DFT results

formula	space group	functional	result
Y2TiPt3Ge4	P-4m2	r²SCAN	electrons per atom (filled shells, Ge 4s) 1.4; band centre from the Fermi level (filled shells, Ge 4s) -9.31 eV; electrons per atom (filled shells, Ge 4p) 3.0; band centre from the Fermi level (filled shells, Ge 4p) -3.80 eV
AlCrIrO6	P42nm	r2SCAN+U	mean Bader charge (Al) 2.59 e; mean Bader charge (Cr) 2.02 e; mean Bader charge (Ir) 2.16 e; mean Bader charge (O) -1.13 e
Hf6Al2N	Fm-3m	r²SCAN	computed band gap 0.00 eV
Rb2MnS2	Ibam	r2SCAN+rVV10	shear modulus 9.7 GPa; Young's modulus 26.1 GPa; Poisson ratio 0.35; density 3.36 g/cm³; hydrostatic bulk modulus 28.0 GPa; universal anisotropy index 2.3